Calculated properties

DFT-PBEsol gives the band of the Si-O stretch of OH bonded to Si (mixed with the symmetric N-C stretch of CH3 bonded to N; the higher in wavenumber of 2 such; 2 modes per cell) at the reacting site after the step O-H* + Mo(NMe2)4 → O-Mo(NMe2)3* + HNMe2 on α-cristobalite SiO2(101) with 4.9 single silanols per nm² (1.6 nm² cell) (remark: not checked against measurements; the product may have lower forms) a per-cell infrared absorption intensity for light polarized normal to the surface of 120 km/mol.